First-principles data

Crystal; Case; Theory; Remark; Vacancy-mediated migration barrier of substitutional Cl on Cu sites along [-101], as an Cl–vacancy pair [eV]; Vacancy-mediated migration barrier of substitutional Cl on Cu sites along [1-21], as an Cl–vacancy pair [eV]; Migration energy of the Cl interstitial or interstitialcy along [-101] [eV]; Migration energy of the Cl interstitial or interstitialcy along [1-21] [eV]
Cl interface diffusion at the Cu(111) ∥ Ru(0001) CSL interface; 13:12 lattice match, 16.1° rotation, strains of -2.7% and -2.7% in Ru; DFT-PBEsol; "the same calculation in r2SCAN missed its lab check; an idealized interface"; 1.53; 1.53; 1.19; 1.19